second transition state in the aqueous cleavage of the Si-Si bond of SiH(SiH3)2-SiH3 (a cluster model of silicon) by two HF, 3 further explicit waters, etchant at 1 mol/L, its parts already together, associative path; at this point: Si-Si breaks and H transfer; B3LYP-D4/C-PCM; Si–Si(leaving group) distance: 3.294 Å; absolute value of the imaginary frequency: 331 cm^-1
the first intermediate in the aqueous oxidation of the Si-Si bond of SiHF2-SiH3 (a cluster model of silicon) by HO2⁻, 3 further explicit waters, etchant at 1 mol/L, multistep oxidation; at this point: adduct; B3LYP-D4/C-PCM; Si–Si(leaving group) distance: 2.347 Å; Si–O bond distance (new bond): 1.998 Å; angle between the newly bound group and the leaving group at the reaction center: 90 °
intermediate in the aqueous cleavage of the Si-Si bond of SiH2-SiH2 in the ring SiH2(SiH2)3 (a cluster model of amorphous silicon) by OH⁻, 3 further explicit waters, etchant at 1 mol/L, direct path with no adduct; at this point: with the bond broken and a new group on the center; B3LYP-D4/C-PCM; Si–Si(leaving group) distance: 4.213 Å; Si–O bond distance (new bond): 1.669 Å; angle between the newly bound group and the leaving group at the reaction center: 88 °
third transition state in the aqueous cleavage of the Si-Si bond of SiH(OH)2-SiH3 (a cluster model of silicon) by OH⁻, 3 further explicit waters, etchant at 1 mol/L, associative path; at this point: H transfer; B3LYP-D4/C-PCM; Si–Si(leaving group) distance: 4.071 Å; absolute value of the imaginary frequency: 1099 cm^-1
second intermediate in the aqueous cleavage of the Si-Si bond of Si(OH)3-SiH3 (a cluster model of silicon) by OH⁻, 3 further explicit waters, etchant at 1 mol/L, associative path; at this point: with the bond broken and a new group on the center; B3LYP-D4/C-PCM; Si–Si(leaving group) distance: 4.316 Å
gas-phase Ru(CO)4 + Si2H6 → Ru(SiH3)2(CO)4 oxidative addition transition state, singlet path; ωB97X-D3(BJ); breaking Si–Si bond length: 2.37 Å; MBO(Si–Si) for the bond being broken: 0.81; Ru-Si distance (shorter forming bond): 2.75 Å; Ru-Si Mayer bond order (shorter forming bond): 0.30; Ru-Si distance (longer forming bond): 2.91 Å; Ru-Si Mayer bond order (longer forming bond): 0.22
first intermediate in the aqueous cleavage of the Si-Si bond of Si(OH)3-SiH3 (a cluster model of silicon) by HO2⁻ (keeping its O-O bond), 3 further explicit waters, etchant at 1 mol/L, associative path; at this point: adduct; B3LYP-D4/C-PCM; Si–Si(leaving group) distance: 2.375 Å
third transition state in the aqueous cleavage of the Si-Si bond of SiH(SiH3)2-SiH3 (a cluster model of silicon) by OH⁻, 3 further explicit waters, etchant at 1 mol/L, associative path; at this point: H transfer; B3LYP-D4/C-PCM; Si–Si(leaving group) distance: 4.017 Å; absolute value of the imaginary frequency: 800 cm^-1
first transition state in the aqueous cleavage of the Si-Si bond of Si(OSiH3)(SiH3)2-SiH3 (a cluster model of silicon under its native oxide) by F⁻, 3 further explicit waters, etchant at 1 mol/L, associative path; at this point: Si-F forms; B3LYP-D4/C-PCM; Si–Si(leaving group) distance: 2.347 Å; absolute value of the imaginary frequency: 78 cm^-1; Si-F distance (forming bond): 2.211 Å; ∠(forming bond, bond to LG): 81 °
the intermediate in the aqueous cleavage of the Si-Si bond of SiH2(OH)-SiH2BH3⁻ (a cluster model of boron-doped silicon) by F⁻, 3 further explicit waters, etchant at 1 mol/L, associative path; at this point: adduct; B3LYP-D4/C-PCM (remark: continuum solvation is poor at so high a charge); Si–Si(leaving group) distance: 2.358 Å; Si–F bond distance (new bond): 2.067 Å; angle between the newly bound group and the leaving group at the reaction center: 88 °
first transition state in the aqueous cleavage of the Si-Si bond of SiH2(OH)-SiH2F (a cluster model of silicon) by OH⁻, 3 further explicit waters, etchant at 1 mol/L, associative path; at this point: Si-O forms and H transfer; B3LYP-D4/C-PCM; Si–Si(leaving group) distance: 2.341 Å; absolute value of the imaginary frequency: 93 cm^-1; Si-O distance (forming bond): 2.503 Å; ∠(forming bond, bond to LG): 74 °
second transition state in the aqueous cleavage of the Si-Si bond of Si(SiH3)(OH)2-SiH3 (a cluster model of silicon) by F⁻, 3 further explicit waters, etchant at 1 mol/L, associative path; at this point: Si-Si breaks; B3LYP-D4/C-PCM; Si–Si(leaving group) distance: 3.181 Å; absolute value of the imaginary frequency: 73 cm^-1